Simulation summary

[DFT (LDA)] Ti₄Ta₄W₃(110) slab (C2/m, no. 12), 8.9 Å film (remark: doubtful: it includes the strain energy of another functional's geometry): surface energy per unit area = 2.96 J m-2
[GAM] A15 Cr3Rh (Pm-3n), Ru substituting for Rh, 1 in 8: electronic DOS in a window of about ±0.4 eV centered on the Fermi energy = 1.465 states/eV per atom
[DFT (r2SCAN)] CuAgHgSiS₄ (I4̄, no. 82): me* = 0.17 m₀
[DFT (r2SCAN)] K₃Cu₂O₄ (Cmcm, no. 63), neutral hydrogen interstitial, 36-atom cell, from the pure elements: E_form = -0.24 eV
[hybrid DFT (HSE06)] Sr₂La₄Sn₃O₂(101) slab (I4/mmm, no. 139), 4.8 Å film: IP = 2.27 eV
[DFT (r2SCAN)] BaCaZnAs2 (Cmc21), (110) surface, 12.5 Å film (remark: doubtful: it includes the strain energy of another functional's geometry): surface energy per unit area = 0.91 J m-2
[DFT-PBEsol] Sb₂Se₂Te (R3m, no. 160), rhenium dopant on an antimony site (next to 6 Se), 25% Re (remark: doubtful): total magnetization of the cell = 0.105 μ_B, largest atomic spin magnetic moment = 0.096 μ_B
[hybrid DFT (HSE06)] PtNi₄Cu₄(100) slab (I4/mmm, no. 139), 3.8 Å film: calculated band gap = 0.00 eV
[LDA+SOC] Cd4FeOSe4 (I-4), (100) surface, 4.5 Å film: net spin moment = 0.41 μB per atom
[r2SCAN+SOC] RuZnSn₄ (I4/mcm, no. 140), neutral tin vacancy, 24-atom cell, from the pure elements (remark: doubtful: it includes the strain energy of another functional's geometry): E_form = 0.75 eV
[DFT-PBEsol] ordered Ba₀.₅Sr₀.₅MgBi₂ (I4mm, no. 107), antimony dopant on a bismuth site (site 2 of 3), 1 in 20: energy of substitution = -0.28 eV
[DFT (LDA)] Y₈Bi₃SbTe₄ (R3̄m, no. 166), sulfur dopant on a tellurium site (site 1 of 2), 1 in 8: electronic DOS in a window of about ±0.4 eV centered on the Fermi energy = 0.424 states/eV per atom
[r2SCAN+SOC] Hf₂ZrAgN (P2/m, no. 10): electronic DOS in a window of about ±0.4 eV centered on the Fermi energy = 0.495 states/eV per atom
[DFT-PBEsol] Hf2Zr2C3 (P-1), B substituting for C (next to 3 Hf and 3 Zr), 1 in 12: energy of substitution = 1.15 eV
[DFT-PBEsol] GaAl₂C (P6₃/mmc, no. 194): lowest optical-branch frequency at the BZ center (negative for an imaginary mode) = 41.01 cm^-1
[BEEF-vdW] FePd5, (010) film, about 11 Å thick: calculated band gap = 0.00 eV
[hybrid DFT (HSE06)] A15 triniobium aluminide (Pm3̄n, no. 223), nickel dopant on an aluminum site, 1 in 8 (remark: doubtful: it includes the strain energy of another functional's geometry): energy of substitution = 0.81 eV
[r2SCAN+SOC] ScZr4In (Cmmm), (010) surface, 7.1 Å film: electron work function = 3.87 eV
[DFT (LDA)] LiO₃ (lithium ozonide) (Imm2, no. 44), (100) surface plane, 4.1 Å film: electronic DOS in a window of about ±0.2 eV centered on the Fermi energy = 0.663 states/eV per atom
[r2SCAN+rVV10] LaCoC (P21/c), (010) surface, 6.2 Å film: IP = 2.52 eV
[AM05] Mg₃ZnCd₂S₃Se₃ (Cm, no. 8) (remark: doubtful: it includes the strain energy of another functional's geometry): formation energy from the elements = -0.94 eV per atom
[DFT (r2SCAN)] CaScAu4, (110) film, about 10 Å thick, with Cu for the outermost Au: electron work function = 3.22 eV
[hybrid DFT (HSE06)] Hg₂NiTeO₆ (R3̄, no. 148), aluminum dopant on a mercury site, 1 in 8 (remark: not the ground state; doubtful: the moment doesn't fit the electron count, so bands are partly filled on this k-mesh): calculated largest spacing between adjacent energy levels near the Fermi level = 1.562 eV, calculated HOMO-LUMO energy gap ΔEHL = 0.000 eV, total magnetization of the cell = 7.25 μ_B, largest atomic spin magnetic moment = 1.730 μ_B
[DFT-PBEsol] BeAg₂SiTe₃Se (P1, no. 1): orientationally averaged effective hole mass (harmonic average) = 0.211 m₀, G_VRH = 20.62 GPa, aggregate Young's modulus Y (VRH) = 55.06 GPa, maximum phonon frequency at Γ (simulation cell) = 468.0 cm^-1, median energy of optical transitions = 3.702 eV, excess enthalpy over a mechanical mixture of I4̄ BeAg₂SiTe₄ and I4̄ BeAg₂SiSe₄ = 8.930 meV per atom
[DFT-PBEsol] Mn2Al3Si2 (Cm), (010) surface, 6.0 Å film: net spin moment = 0.28 μB per atom
[DFT (r2SCAN)] Hf₂Zr₂N₃ (R3m, no. 160), neutral hafnium vacancy (3-fold site), 28-atom cell: average outward displacement of the defect's nearest neighbors = 0.073 angstrom, maximum host-atom displacement Δr_max = 0.116 angstrom
[DFT (r2SCAN)] Ca₃Zn₂Si₄(010) slab (C2/m, no. 12), 4.1 Å film: electronic DOS in a window of about ±0.2 eV centered on the Fermi energy = 0.626 states/eV per atom
[PET-MAD-S 1.6 (machine-learned potential)] ordered CuIn₁.₅Ga₀.₅ (P4̄m2, no. 115), tin dopant on an indium site (site 2 of 3), 1 in 12: energy of substitution = 0.16 eV
[hybrid DFT (HSE06)] HfZn₃Ga₃ (R3̄m, no. 166): single-crystal elastic constant C33 = 151.3 GPa, single-crystal elastic constant C44 = 37.13 GPa, polycrystalline Poisson's ratio ν (Hill average) = 0.246, longitudinal sound speed in the polycrystalline material = 4.409 km/s, transverse sound velocity vt of the polycrystalline aggregate = 2.558 km/s, Debye temperature from elastic wave velocities = 321.1 K
[HSE06+D3(BJ)] Sb4Se3 (C2/m), P substituting for Se (site 3 of 3), 1 in 18 (remark: doubtful: it includes the strain energy of another functional's geometry): energy of substitution = 0.65 eV
[DFT-PBEsol] Mg₅Pd₂Cu (Pbam, no. 55): electronic DOS in a window of about ±0.4 eV centered on the Fermi energy = 0.334 states/eV per atom
[hybrid DFT (HSE06)] SrPt₄Ge₁₂ (Im3̄, no. 204), gold dopant on a platinum site, 25% Au (remark: doubtful: the average over energy may be far from the value at the Fermi level itself, and can even change the other way): electronic DOS in a window of about ±0.4 eV centered on the Fermi energy = 0.384 states/eV per atom